DFT results

| Compound | System | Method | Remark | Log10 of the uptake rate on Pt(111) over that on SiO2 (250 °C) | Log10 of the uptake rate on Pt(111) over that on SiO2 (400 °C) |
|---|---|---|---|---|---|
| clean Pt(111) surface versus an a-SiO2 surface with 4.1 OH groups per nm² | initial uptake of MoCl5 after the inhibitor trimethoxy(propyl)silane (100 Pa; a layer with a one-molecule gap in each cell wherever it stays), p_precursor = 10 Pa | transition-state theory on optB88-vdW//r²SCAN+rVV10 (no better than guessing on published processes) | r2SCAN+rVV10 missed its lab check on sticking probabilities; first steps on ideal surfaces, not a film's selectivity; one patch of a glass that a learned potential made; the slab has a lower form; this approach missed its lab check on selectivity; uptake on Pt(111) is rough; uptake on SiO2 may be too low | 2.3 | 2.7 |